Task: estimate the DFT-r2SCAN result for orthorhombic AgPt₃ (Cmmm).
Answer: Pt 5d orbital occupancy per atom 9.0, E_F-referenced center of mass of the occupied Pt 5d partial DOS -3.04 eV, Ag 4d orbital occupancy per atom 9.8 and E_F-referenced center of mass of the occupied Ag 4d partial DOS -4.29 eV

Q: What does r²SCAN+U give for orthorhombic RuCrY₂O₇ (Imma)?
A: The atomic volume is 11.7 Å³/atom.